crystal & symmetry & theory & remark & result \\
\hline
Tl₃Pb₂SbS₆ & C2/m & r2SCAN+rVV10 & - & electron effective mass m* 0.44 m₀ \\
Sc₂Co₃Ir & R3̄m & r2SCAN & - & resistivity–mean free path product along the worst axis 14.0 ×10⁻¹⁶ Ω m²; spin polarisation of the current 13 % \\
Sr₂La₄As₃O₂ & I4/mmm & r2SCAN+rVV10 & - & shear elastic modulus 36.3 GPa; elastic modulus (E) 92.5 GPa; Poisson ratio (ν) 0.28; ρ 5.75 g/cm³; bulk modulus of elasticity 68.8 GPa; universal anisotropy index A^U 0.11 \\
RbSrCrF₆ & Imma & r2SCAN+U & - & electron occupation of the 4p subshell per rubidium atom 6.0; normalized first moment of the occupied Rb 4p projected density of states about the VBM -8.47 eV; electron occupation of the 3d subshell per chromium atom 3.9; normalized first moment of the occupied Cr 3d projected density of states about the VBM -2.14 eV; electron occupation of the 2p subshell per fluorine atom 5.7; normalized first moment of the occupied F 2p projected density of states about the VBM -3.29 eV \\
Mn₂CuAl₃ & Cmmm & r2SCAN & metallic, and in good metals electrons carry most of the heat & bulk modulus divided by modulus of rigidity 1.39; longitudinal sound velocity 6.41 km/s; transverse wave speed cT 3.88 km/s; mean sound velocity vm 4.29 km/s; Debye temperature 536 K; κph,min 1.4 W/(m·K) \\
MnPd4Pt & P2/m & r2SCAN & - & C46 24.0 GPa \\
CdPtRh2O6 & Cmmm & r2SCAN & - & size of the spin moment per platinum atom with spin-orbit interaction included 0.18 μB; size of the spin moment per rhodium atom with spin-orbit interaction included 0.31 μB; total spin moment (SOC included) 1.52 μB per formula unit \\
Sc₂MgPd₃ & P4/mmm & r2SCAN & - & bulk modulus 112 GPa \\
La₂Co₂PdP₄ & P4̄m2 & r2SCAN & - & max. atomic-sphere spin moment ms 0.99 μB \\
NaCuScCl₅ & C2/c & r2SCAN & - & calculated band gap 1.69 eV \\
Y₂Ni₄RuGa₃ & P4̄m2 & r2SCAN & - & mean atoms-in-molecules (AIM) basin volume for Y 14.9 Å3; mean atoms-in-molecules (AIM) basin volume for Ni 15.4 Å3; mean atoms-in-molecules (AIM) basin volume for Ru 18.9 Å3; mean atoms-in-molecules (AIM) basin volume for Ga 15.8 Å3 \\
In(TeO3)Cl & P21/c & r2SCAN+rVV10 & - & Cl-site Vzz -9.63 ×10²¹ V/m²; electric field gradient asymmetry η at the chlorine nucleus 0.02; magnitude of e²qQ/h at the Cl site 19.0 MHz; highest-frequency Cl NQR line 9.51 MHz \\
γ-P₃N₅ & - & r2SCAN shifted to the HSE06 gap & - & refractive index na at 589 nm 2.26; refractive index nb at 589 nm 2.16; real part of the refractive index for E ∥ c at 589 nm 2.14 \\
MgTeO₄ & Pnc2 & r2SCAN & - & electron effective mass m* 0.41 m₀ \\
SrIrO₄ & Pbcm & r2SCAN & - & mean atoms-in-molecules (AIM) basin volume for Sr 15.6 Å3; mean atoms-in-molecules (AIM) basin volume for Ir 10.9 Å3; mean atoms-in-molecules (AIM) basin volume for O 12.2 Å3 \\
AuInSn & F4̄3m & r2SCAN & - & unscreened Drude plasma frequency ħω_p 6.71 eV; energy of the lowest plasmon mode 12.64 eV; Q_LSP (−ε′/ε″) at 633 nm 0.53; solar absorptance of an opaque sample 28 %; fraction of daylight transmitted by a 10-nm-thick film 14 %; mean imaginary part of the interband dielectric function from 800 to 2500 nm 34 \\
Sn₅Te₆ & C2/m & r2SCAN+rVV10 & - & C44 26.5 GPa; C55 25.8 GPa; C66 15.8 GPa; C15 -12.8 GPa; C25 9.9 GPa; C35 -2.6 GPa \\
CsAlH & R3̄m & r2SCAN+rVV10 & - & conduction-band effective mass parallel to the ab plane 0.029 m₀; electron effective mass along c 0.92 m₀ \\
RbAuPSeS2 & C2/m & r2SCAN+rVV10 & - & volume per atom 25.8 Å3/atom \\
Na₂GeSiS₄ & Pmn2₁ & r2SCAN & - & effective electron mass in the a direction 0.37 m₀; electron mass parallel to the b-axis 0.63 m₀; electron effective mass along c 1.2 m₀ \\
La4CN & P2/m & r2SCAN+rVV10 & - & electron occupation of the 5d subshell per lanthanum atom 2.0; La 5d-band center vs. EF (occupied states) -1.79 eV; electron occupation of the 4f subshell per lanthanum atom 0.2; La 4f-band center vs. EF (occupied states) -1.94 eV; electron occupation of the 2p subshell per carbon atom 2.9; C 2p-band center vs. EF (occupied states) -2.06 eV \\
Li₂BeH₄ & P2₁/c & HSE06 & - & calculated minimum direct energy gap 5.66 eV; calculated band gap with SOC 5.66 eV \\
Tl₂IrF₆ & P3̄m1 & r2SCAN & - & energy separation to the next valence band of the same spin 0.00 eV \\
Cd₃MnI₈ & R3̄m & r2SCAN+U+rVV10 & - & hull distance 3 meV atom⁻¹; ρ 5.48 g/cm³; ΔHf (incl. SOC) -0.727 eV per atom \\